First-principles data

r²SCAN+U gives MgNiPd2O6 (#65) a bulk modulus of 206 GPa.
DFT-r2SCAN predicts that monoclinic GaAlO3 (#12) (temperature: 300) has a lattice thermal conductivity in its best direction at 300 K by the Boltzmann equation in r2SCAN of 37.10 W/(m K), a mean lattice thermal conductivity with one isotope of each element at 300 K by the Boltzmann equation in r2SCAN of 26.85 W/(m K), a share of the heat-carrying phonons' scattering that is by four-phonon collisions at 300 K by the Boltzmann equation in r2SCAN of 3.0 %, a free path beyond which half of the heat is carried at 300 K by the Boltzmann equation in r2SCAN of 74.0 nm, a lattice thermal conductivity along a at 300 K by the Boltzmann equation in r2SCAN of 19.23 W/(m K) and a lattice thermal conductivity along b at 300 K by the Boltzmann equation in r2SCAN of 37.10 W/(m K).
r²SCAN+U gives TiO (#139) (remark: the magnetic order is undecided) a net magnetic moment of 0.00 μB per atom.
DFT-r2SCAN gives KVWO6 (Pnma) a density of 4.85 g/cm³, an energy above competing phases of 14 meV/atom and a cohesive energy of 5.81 eV/atom.